Relaxed structures from a DFT study of Ca on Al's site next to Si on Al's site in AlN (P63mc)

They can include metastable forms, forms that only their symmetry keeps from distorting, and reference structures, such as a clean host or a free molecule. Many lattices were held, and may come from another functional. Learned potentials proposed many of the starting structures, and made any amorphous part.

A supercell with the defect (78 Al, 1 Ca, 80 N and 1 Si atoms), relaxed in r2SCAN:
160
Lattice="-12.4285 0 0 6.2142 -5.3817 9.9579 -1.5536 13.4542 0" pbc="T T T"
Al -6.216 1.811 0
Al -12.429 1.869 0
Al -10.886 4.489 0.001
Al -7.724 4.498 0.012
Al -4.655 4.479 -0.001
Al -1.569 4.505 0.001
Al -12.427 7.176 0
Al -9.306 7.154 0.01
Al -6.211 7.177 -0.001
Al -3.127 7.153 0.007
Al -4.669 9.867 0
Al -9.301 12.526 0.003
Al -6.22 12.565 0.013
N -9.322 1.808 1.785
N -7.771 -0.895 1.901
N -4.663 -0.89 1.91
N -1.554 -0.9 1.903
N -6.218 1.793 1.891
N -3.103 1.792 1.894
N 0.007 1.802 1.898
N -10.874 4.483 1.892
N -7.758 4.487 1.903
N -4.659 4.482 1.901
N -1.555 4.487 1.899
N -9.315 7.166 1.909
N -6.213 7.175 1.901
N -3.114 7.166 1.908
N 0.001 7.174 1.899
N -10.872 9.862 1.902
N -7.768 9.87 1.902
N -4.665 9.868 1.907
N -1.556 9.862 1.903
N -10.874 -0.896 2.187
Al -10.887 0.904 2.534
Al -7.763 0.891 2.474
Al -4.657 0.899 2.49
Al -1.548 0.892 2.486
Al -9.319 3.609 2.478
Al -6.207 3.585 2.49
Al -3.103 3.586 2.488
Al -0.004 3.595 2.496
Al -10.877 6.281 2.488
Al -7.758 6.284 2.503
Al -4.666 6.277 2.501
Al -1.554 6.28 2.49
Al -9.321 8.968 2.488
Al -6.217 8.968 2.493
Al -3.107 8.966 2.485
Al 0 8.974 2.489
Al -10.868 11.647 2.544
Al -1.566 11.649 2.546
Al -7.766 11.663 2.494
Al -4.662 11.665 2.491
N -9.289 -1.813 4.437
N -6.211 -1.786 4.393
N -3.111 -1.784 4.388
N -0.03 -1.812 4.443
N -7.781 0.906 4.37
N -4.662 0.9 4.39
N -1.547 0.899 4.39
N 1.562 0.944 4.419
N -9.322 3.582 4.364
N -6.213 3.58 4.376
N -3.102 3.586 4.382
N -0.003 3.597 4.392
N -7.761 6.278 4.403
N -4.669 6.279 4.406
N -1.553 6.279 4.386
N 1.551 6.273 4.381
N -9.32 8.968 4.384
N -6.217 8.966 4.401
N -3.106 8.967 4.381
N 0 8.971 4.396
Al 1.556 -0.895 4.923
Al -7.763 -0.891 4.99
Al -4.659 -0.894 4.981
Al -1.561 -0.893 4.994
Al -9.317 1.806 5.004
Al -6.217 1.793 4.977
Al -3.104 1.795 4.978
Al -0.003 1.808 4.993
Al -7.765 4.474 4.965
Al -4.66 4.473 4.97
Al -1.557 4.49 4.983
Al 1.555 4.485 4.979
Al -9.328 7.177 4.968
Al -6.216 7.178 5.022
Al -3.104 7.179 4.97
Al 0 7.174 4.978
Al -7.775 9.871 4.974
Al -4.654 9.873 4.951
Al -1.558 9.855 4.996
Al 1.559 9.855 4.997
N -3.087 -3.568 6.838
N -7.771 4.453 6.845
N -9.345 7.185 6.848
N -6.224 -3.573 6.869
N -0.004 -3.596 6.903
N 3.107 -3.594 6.896
N -7.765 -0.884 6.883
N -4.652 -0.901 6.892
N -1.556 -0.89 6.895
N 1.554 -0.894 6.855
N -6.214 1.785 6.876
N -3.104 1.788 6.875
N -0.003 1.8 6.888
N 3.11 1.793 6.888
N -4.66 4.457 6.851
N -1.557 4.49 6.883
N 1.556 4.484 6.878
N -3.093 7.195 6.861
N -0.002 7.175 6.872
N -6.218 7.187 6.957
Al -7.825 6.242 7.449
Al -6.199 9.036 7.437
Al -3.123 8.976 7.447
Al -6.221 -1.781 7.47
Al -3.097 -1.796 7.455
Al 0.01 -1.789 7.453
Al 3.104 -1.789 7.454
Al -7.768 0.903 7.48
Al -4.656 0.9 7.468
Al -1.552 0.902 7.474
Al 1.552 0.891 7.461
Al -6.216 3.586 7.463
Al -3.106 3.581 7.474
Al -0.001 3.594 7.475
Al 3.104 3.584 7.483
Al -4.616 6.244 7.455
Al -1.552 6.285 7.472
Al 1.548 6.28 7.472
Al 0.001 8.962 7.472
Al 3.113 8.962 7.466
N -4.57 -4.125 9.301
N -4.422 6.129 9.276
N 4.397 6.118 9.266
N 1.54 -4.479 9.374
N 4.692 -4.489 9.374
N -1.658 -4.42 9.398
N -3.059 -1.827 9.405
N 0.009 -1.796 9.362
N 3.108 -1.795 9.362
N -6.236 -1.74 9.366
N -4.649 0.887 9.369
N -1.545 0.884 9.372
N 1.543 0.879 9.365
N 4.655 0.907 9.375
N -3.075 3.534 9.371
N 3.066 3.534 9.376
N -6.215 3.583 9.366
N -0.005 3.586 9.372
N -1.525 6.299 9.371
N 1.498 6.28 9.369
Si -3.107 -3.515 9.949
Al -4.62 4.444 9.95
Ca -6.233 7.18 9.904
Al 3.116 -3.589 9.951
Al 4.612 4.442 9.95
Al -1.556 4.489 9.954
Al 3.058 7.142 9.952
